Within r²SCAN, KNdP4O12 in P21 (remark: signs depend on the cell's orientation) is found to have a piezoelectric stress coefficient (e14) of 0.11 C/m², a piezoelectric stress coefficient (e16) of -0.04 C/m², a piezoelectric stress coefficient (e21) of 0.12 C/m², a piezoelectric stress coefficient (e22) of 0.33 C/m², a piezoelectric stress coefficient (e23) of -0.05 C/m² and a piezoelectric stress coefficient (e25) of 0.14 C/m².